First-principles data

LaCdPO in R3̄m was studied in MACE-MPA-0 (machine-learned potential), where its minimum optical phonon frequency ω_min at the Γ point (imaginary modes negative) equals 66.39 cm-1.
A sheet of WS2 (+0.5% biaxial strain in its plane) was studied in GFN1-xTB (tight binding), where its minimum optical phonon frequency ω_min at the Γ point (imaginary modes negative) equals 306.6 cm-1.